DFT results

According to r2SCAN on HSE06 geometries, the H–Ca complex (H_i–Ca_Al) in sapphire (alumina) (charge -1, spin 1/2, about C1 symmetry, nucleus: Ca with 6 O at 2.07 to 2.29 Å, part of the defect, 2.71 Å from the atom with the most spin) (remark: this charge is never the stable one; the isotropic part lacks core polarization) has an isotropic ⁴³Ca hyperfine coupling a of 1.50 MHz and an anisotropic ⁴³Ca hyperfine constant b (A∥ = a + 2b) of -0.09 MHz.